Computed values

According to r2SCAN with HSE06 band edges, a beryllium-on-yttrium substitution in cubic yttria [Ia-3, no. 206] (at (0, 0, 0), Wyckoff 8a) has a number of unpaired electrons (q = +3) of 0.00, a number of unpaired electrons (q = +2) of 1, a number of unpaired electrons (q = +1) of 0.00, a number of unpaired electrons (q = 0) of 1 and a number of unpaired electrons (q = -1) of 0.00.